potassium zinc cobalt fluoride K2ZnCoF6 (#123) / r2SCAN+U / distance between the nearest zinc and fluorine atoms 2.02 Å / distance between the nearest cobalt and fluorine atoms 2.03 Å / distance between the nearest potassium and fluorine atoms 2.86 Å
Ti3Sb2 (Pnma) / r2SCAN meta-GGA / distance between the nearest titanium and antimony atoms 2.76 Å
intermetallic V2MnFe (#123) / r2SCAN meta-GGA / distance between the nearest vanadium and iron atoms 2.58 Å / distance between the nearest vanadium and manganese atoms 2.58 Å
lithium platinum sulfide Li2PtS2 (#71) / r2SCAN meta-GGA / distance between the nearest platinum and sulfur atoms 2.35 Å / distance between the nearest lithium and sulfur atoms 2.50 Å
C8H2O3Br2 (#2) / r2SCAN+rVV10 / distance between the nearest carbon and hydrogen atoms 1.08 Å / distance between the nearest carbon and oxygen atoms 1.20 Å / first-neighbor distance r(C–C) 1.38 Å / distance between the nearest carbon and bromine atoms 1.88 Å
rubidium calcium vanadium oxide Rb3CaV2O8 (#12) / r2SCAN meta-GGA / distance between the nearest vanadium and oxygen atoms 1.70 Å / distance between the nearest calcium and oxygen atoms 2.34 Å / distance between the nearest rubidium and oxygen atoms 2.76 Å
intermetallic ScPd2Zn3 (#191) / r2SCAN meta-GGA / first-neighbor distance r(Zn–Zn) 2.54 Å / distance between the nearest palladium and zinc atoms 2.61 Å / distance between the nearest scandium and palladium atoms 2.93 Å
Rb3PmSb2Te6 (#12) / r2SCAN+rVV10 / distance between the nearest antimony and tellurium atoms 3.09 Å / distance between the nearest promethium and tellurium atoms 3.16 Å / distance between the nearest rubidium and tellurium atoms 3.60 Å
palladium tin telluride Pd8SnTe2 (#12) / r2SCAN meta-GGA / distance between the nearest palladium and tellurium atoms 2.61 Å / distance between the nearest palladium and tin atoms 2.73 Å
nickel cobalt telluride NiCo5Te12 (#12) / r2SCAN+rVV10 / distance between the nearest cobalt and tellurium atoms 2.53 Å / distance between the nearest nickel and tellurium atoms 2.55 Å
sodium iron rhodium oxide Na2FeRhO4 (#10) / r2SCAN+U / distance between the nearest iron and oxygen atoms 2.05 Å / distance between the nearest rhodium and oxygen atoms 2.07 Å / distance between the nearest sodium and oxygen atoms 2.33 Å
cesium actinium zinc oxide CsAcZnO3 (#11) / r2SCAN meta-GGA / distance between the nearest zinc and oxygen atoms 1.89 Å / distance between the nearest actinium and oxygen atoms 2.44 Å / distance between the nearest cesium and oxygen atoms 3.01 Å
Rb2ReBr4F2 (#12) / r2SCAN+rVV10 / distance between the nearest rhenium and fluorine atoms 1.96 Å / distance between the nearest rhenium and bromine atoms 2.52 Å / distance between the nearest rubidium and fluorine atoms 2.83 Å
intermetallic VPt9Sn2 (#123) / r2SCAN meta-GGA / first-neighbor distance r(Pt–Pt) 2.74 Å / distance between the nearest vanadium and platinum atoms 2.74 Å / distance between the nearest platinum and tin atoms 2.81 Å
C12H8Ag2N8O6 (#15) / r2SCAN+rVV10 / distance between the nearest carbon and hydrogen atoms 1.08 Å / distance between the nearest oxygen and nitrogen atoms 1.25 Å / first-neighbor distance r(N–N) 1.32 Å / distance between the nearest carbon and nitrogen atoms 1.33 Å / distance between the nearest silver and nitrogen atoms 2.22 Å
K2MnCr2Te6 (C2/m) / r2SCAN+rVV10 / distance between the nearest manganese and tellurium atoms 2.73 Å / distance between the nearest chromium and tellurium atoms 2.74 Å / distance between the nearest potassium and tellurium atoms 3.47 Å